{"compound": "ordered Hg0.4Zn0.6S0.8Se0.2", "space_group": "Imm2, orthorhombic", "system": "(010) surface plane, 4.0 Å thick film", "method": "HSE06", "ionization energy [eV]": 5.79}
{"compound": "trigonal tellurium", "system": "(0001) surface plane, 7.9 Å thick film", "method": "PBEsol", "work function [eV]": 4.66, "measured": "Te (P3121): work function = 4.73 eV (approximate, photoelectric threshold)"}
{"compound": "InScO3", "space_group": "P6_3/mmc, hexagonal", "method": "PBEsol", "lattice constant a [Å]": 3.431, "lattice constant c [Å]": 12.54}
{"compound": "fcc silver", "system": "neutral vacancy (VAg), 27 atoms/cell", "method": "PBEsol", "mean outward shift of the defect site's first shell of neighbours [Å]": -0.032, "largest shift of a host atom [Å]": 0.032}
{"compound": "ScCu2AlO4", "space_group": "C2/m", "system": "(010) surface, 6.1 Å film", "method": "LDA", "remark": "doubtful: it includes the strain energy of another functional's geometry", "surface energy [J/m²]": 1.18}
{"compound": "ScNbN2Br2", "space_group": "Pmm2", "system": "sheet, 2 layers", "method": "PBE+D3(BJ)", "mean distance to the nearest neighbour [Å]": 2.259, "height between the outermost atoms [Å]": 14.34, "mean spacing of the layers [Å]": 8.568}
{"compound": "TaWSi4", "space_group": "P-1, triclinic", "method": "r²SCAN", "calculated band gap [eV]": 0.00}
{"compound": "SnBiSbTe4", "system": "neutral Sb vacancy (VSb) in a sheet, 28 atoms/cell", "method": "HSEsol", "remark": "doubtful", "net spin moment of the cell [μB]": 0.000, "largest spin moment on one atom [μB]": 0.000}
{"compound": "TiPtSe4", "space_group": "P-3m1, trigonal", "method": "PBE+D3(BJ)", "lattice constant a [Å]": 3.645, "lattice constant c [Å]": 21.59}
{"compound": "ordered Sn0.5Ge0.5Se", "space_group": "Pmc2_1, orthorhombic", "system": "sheet, 1-layer slab", "method": "HSE06@PBE", "remark": "doubtful", "ionization energy [eV]": 5.11}
{"compound": "TiSnO4", "space_group": "I-4m2", "method": "AM05", "volume [Å³ per atom]": 13.0}
{"compound": "Co2PBr", "space_group": "P-6m2, hexagonal", "system": "(11-20) surface plane, 8.1 Å thick film", "method": "PBE", "mean distance to the nearest neighbour [Å]": 2.228, "distance between the film's outermost nuclei [Å]": 8.156, "shortest distance between two atoms [Å]": 2.142}
{"compound": "fcc cobalt", "system": "(110) surface plane, 10.0 Å thick film", "method": "PBE", "work function [eV]": 4.37, "measured": "Co (fcc, Fm-3m): work function = 5 eV"}
{"compound": "YAuGe", "space_group": "P6_3mc, hexagonal", "system": "(11-20) surface plane, 4.5 Å thick film", "method": "PBE", "surface energy [J/m²]": 1.13}
{"compound": "AgAl", "space_group": "P-6m2, hexagonal", "system": "(11-20) surface plane, 10.4 Å thick film", "method": "LDA (VWN)", "calculated band gap [eV]": 0.00}
{"compound": "Ti4Al2CN", "space_group": "P-3m1, trigonal", "method": "r²SCAN", "density of states within about 0.2 eV of the Fermi level [states/eV per atom]": 0.440}